- Al5BaPd2 [#71], (100) facet, film thickness 10.4 Å: MACE-MPA-0 (machine-learned potential) surface energy 0.93 J/m2